Simulation summary

Ti2RhIrAs2 in Pm, C on As's site, site 1b at 0.12 0.5 0.88
functional: DFT-HSE06
remark: further charges may be stable
ε(1−/1+) − E$_v$: 0.34 eV
E$_c$ − ε(1−/1+): 1.38 eV

triclinic ordered Ga$_{1.5}$Al$_{0.5}$O$_3$ in P$\bar{1}$, substitutional silicon on the gallium site, site 2i at 0.11 0.18 0.7
functional: r2SCAN with HSE06 band edges
ε(0/1+) − E$_v$: 4.59 eV
E$_c$ − ε(0/1+): 0.04 eV

Zn4SeS3 in P-43m, N on S's site
functional: r2SCAN with HSE06 band edges
ε(1−/0) − E$_v$: 0.30 eV
E$_c$ − ε(1−/0): 2.73 eV

triclinic CaMgP$_2$O$_7$ in P$\bar{1}$, substitutional nitrogen on the oxygen site, site 2i at 0.22 0.89 0.02
functional: r2SCAN with HSE06 band edges
ε(0/1+) − E$_v$: 0.67 eV
E$_c$ − ε(0/1+): 6.55 eV
ε(1−/0) − E$_v$: 2.39 eV
E$_c$ − ε(1−/0): 4.83 eV

As2O5 in P212121, interstitial As
functional: DD-RSH-CAM
remark: further charges may be stable
ε(2+/3+) − E$_v$: 3.62 eV
E$_c$ − ε(2+/3+): 2.29 eV
ε(1+/2+) − E$_v$: 4.74 eV
E$_c$ − ε(1+/2+): 1.17 eV
ε(0/1+) − E$_v$: 5.84 eV
E$_c$ − ε(0/1+): 0.07 eV

monoclinic Cs$_2$Ac$_2$ZrSe$_6$ in C2/m, cesium-on-actinium antisite defect
functional: r2SCAN+rVV10 with HSE06 band edges
remark: further charges may be stable
ε(0/2+) − E$_v$: 0.47 eV
E$_c$ − ε(0/2+): 2.21 eV
ε(2−/0) − E$_v$: 1.03 eV
E$_c$ − ε(2−/0): 1.65 eV

Rb2CuTaSe4 in Fddd, Ba on Rb's site
functional: DD-RSH-CAM
remark: further charges may be stable
ε(0/1+) − E$_v$: 3.13 eV
E$_c$ − ε(0/1+): 0.70 eV

Mg2SnGeN4 in Pmn21, Mg vacancy
functional: DFT-HSE06
ε(3+/4+) − E$_v$: 0.08 eV
E$_c$ − ε(3+/4+): 2.66 eV

zinc-blende InAs, substitutional lead on the indium site
functional: DD-RSH-CAM
ε(0/1+) − E$_v$: 0.47 eV
E$_c$ − ε(0/1+): 0.00 eV

tetragonal Bi$_2$O$_2$Se in I4/mmm, oxygen vacancy
functional: DD-RSH-CAM
remark: further charges may be stable
ε(1+/2+) − E$_v$: 1.03 eV
E$_c$ − ε(1+/2+): 0.00 eV
ε(0/1+) − E$_v$: 1.03 eV
E$_c$ − ε(0/1+): 0.00 eV

rhombohedral alite (Ca$_3$SiO$_5$), oxygen vacancy, site 3a at 0 0 0.94
functional: r2SCAN with HSE06 band edges
remark: further charges may be stable; The perfect crystal gains by a distortion that a defect or a carrier set off in another calculation, so it is probably unstable at 0 K, and these numbers are for the undistorted form
ε(1+/2+) − E$_v$: 3.55 eV
E$_c$ − ε(1+/2+): 1.74 eV
ε(0/1+) − E$_v$: 4.35 eV
E$_c$ − ε(0/1+): 0.94 eV

monoclinic ordered AgGaSe$_{1.5}$S$_{0.5}$ in C2, substitutional nitrogen on the sulfur site
functional: DFT-HSE06
ε(1−/0) − E$_v$: 0.35 eV
E$_c$ − ε(1−/0): 1.29 eV

Ba2ZnBi2 in Ibam, O on Bi's site
functional: DFT-HSE06
remark: further charges may be stable
ε(1−/1+) − E$_v$: 0.26 eV
E$_c$ − ε(1−/1+): 0.29 eV

orthorhombic Cd$_2$ZnTe$_2$Se in Cmc2$_1$, substitutional lithium on the cadmium site
functional: DFT-HSE06
ε(1−/0) − E$_v$: 0.06 eV
E$_c$ − ε(1−/0): 1.69 eV

hexagonal AcCl$_3$ in P6$_3$/m, substitutional strontium on the actinium site
functional: DFT-HSE06
remark: further charges may be stable
ε(1−/1+) − E$_v$: 0.68 eV
E$_c$ − ε(1−/1+): 5.69 eV

Ca5Ge3O11 in P-1, Ge on Ca's site, site 2i at 0.29 0.7 0.0
functional: DFT-HSE06
remark: further charges may be stable
ε(0/2+) − E$_v$: 2.98 eV
E$_c$ − ε(0/2+): 2.21 eV

triclinic Rb$_2$Li$_2$SiO$_4$ in P$\bar{1}$, substitutional magnesium on the lithium site, site 2i at 0.43 0.19 0.44
functional: DD-RSH-CAM
remark: further charges may be stable
ε(0/1+) − E$_v$: 6.98 eV
E$_c$ − ε(0/1+): 1.25 eV
ε(1−/0) − E$_v$: 7.72 eV
E$_c$ − ε(1−/0): 0.52 eV

corundum (Al$_2$O$_3$), substitutional lithium on the aluminum site
functional: PBE0
remark: the host may rearrange around Li_Al(+2); the host may rearrange around Li_Al(+1)
ε(1+/2+) − E$_v$: 0.63 eV

monoclinic Sr$_5$Ti$_2$N$_6$ in C2/c, substitutional cobalt on the titanium site
functional: r2SCAN with HSE06 band edges
remark: further charges may be stable
ε(2−/1−) − E$_v$: 2.21 eV
E$_c$ − ε(2−/1−): 0.38 eV

4H-SiC in P6$_3$mc, gallium–scandium defect pair (Ga$_{\mathrm{Si}}$–Sc$_{\mathrm{Si}}$)
functional: DFT-HSE06
ε(1−/0) − E$_v$: 0.34 eV
E$_c$ − ε(1−/0): 2.80 eV
ε(2−/1−) − E$_v$: 1.21 eV
E$_c$ − ε(2−/1−): 1.93 eV

ZnBe2S3 in Fdd2, Li on Be's site, site 8a at 0 0 0.5
functional: r2SCAN with HSE06 band edges
remark: further charges may be stable
ε(1−/0) − E$_v$: 0.46 eV
E$_c$ − ε(1−/0): 3.64 eV

rhombohedral ordered Ga$_{0.5}$Al$_{0.5}$Sb in R3m, substitutional magnesium on the aluminum site
functional: r2SCAN+rVV10 with HSE06 band edges
ε(1−/0) − E$_v$: 0.03 eV
E$_c$ − ε(1−/0): 1.02 eV

orthorhombic RbMoO$_3$(IO$_3$) in Pna2$_1$, substitutional niobium on the molybdenum site
functional: DD-RSH-CAM
ε(1−/0) − E$_v$: 2.42 eV
E$_c$ − ε(1−/0): 2.71 eV

InGaS3 in Cmc21, Mg on In's site
functional: DFT-HSE06
ε(1−/1+) − E$_v$: 0.71 eV
E$_c$ − ε(1−/1+): 2.06 eV